Calculated properties

| formula | symmetry | system | method | remark | result |
|---|---|---|---|---|---|
| rhombohedral Al4 Au1 Pd1 | R-3m | - | GGA-PBE | - | electronic density of states near the Fermi level (within about 0.2 eV) 0.344 states/eV per atom |
| ZrGa2-type TiAl2 | - | (100) surface plane, slab thickness = 3.9 Å | DFT-LDA | - | electronic density of states near the Fermi level (within about 0.2 eV) 0.812 states/eV per atom |
| NbPt2 | Immm | (010) surface, 9.9 Å film | GGA-PBEsol | - | electronic density of states near the Fermi level (within about 0.2 eV) 0.872 states/eV per atom |
| B20 RhGe | P213 | (001) surface, 4.8 Å film | GGA-PBEsol | doubtful | electronic density of states near the Fermi level (within about 0.2 eV) 0.384 states/eV per atom |
| B2 NiAl | Pm-3m | (110) surface, 12.3 Å film | GGA-PBEsol | - | electronic density of states near the Fermi level (within about 0.2 eV) 0.494 states/eV per atom |
| monoclinic Ge1 Ni2 Si1 | P21 | (001) surface plane, slab thickness = 9.4 Å | GGA-PBE | - | electronic density of states near the Fermi level (within about 0.2 eV) 0.327 states/eV per atom |
| orthorhombic Co1 Cu2 Ti1 | Pmmm | (110) surface plane, slab thickness = 8.7 Å | GGA-PBE | doubtful | electronic density of states near the Fermi level (within about 0.2 eV) 0.871 states/eV per atom; degree of spin polarisation around EF -30.69 %; maximum atom-resolved spin moment 1.133 Bohr magnetons |
| cubic copper | Fm-3m | (111) surface plane, slab thickness = 10.3 Å | PBEsol+D3(BJ) | - | electronic density of states near the Fermi level (within about 0.2 eV) 0.315 states/eV per atom |
| orthorhombic C2 Mo1 W1 | Imm2 | (100) surface plane, slab thickness = 8.8 Å | GGA-PBE | - | electronic density of states near the Fermi level (within about 0.2 eV) 0.427 states/eV per atom |
| cubic palladium | Fm-3m | (111) surface plane, slab thickness = 9.0 Å | PW91 | - | electronic density of states near the Fermi level (within about 0.2 eV) 2.089 states/eV per atom |
| hexagonal Pt1 Ru1 | P-6m2 | - | PBEsol+SOC | - | electronic density of states near the Fermi level (within about 0.2 eV) 1.357 states/eV per atom; Fermi velocity averaged over the Fermi surface 3.417 10⁵ m/s |
| tetragonal Ca1 Ge2 Zn2 | P4/nmm | - | GGA-PBEsol | - | electronic density of states near the Fermi level (within about 0.2 eV) 0.196 states/eV per atom |